Within DFT-r2SCAN, C-site P adjacent to a N interstitial defect in 4H-SiC (4H polytype, charge 0, on the C site with 4 Si at 1.88 to 1.90 Å) is found to have a net Bader charge of one silicon atom located 1.6 Å from the centre of the defect of 2.68 e, a net Bader charge of one silicon atom located 1.9 Å from the centre of the defect of 2.68 e, a net Bader charge of one carbon atom located 2.0 Å from the centre of the defect of -1.66 e, a net Bader charge of one carbon atom located 2.5 Å from the centre of the defect of -2.72 e, a net Bader charge of one silicon atom located 2.5 Å from the centre of the defect of 2.81 e and a net Bader charge of one carbon atom located 2.6 Å from the centre of the defect of -2.73 e.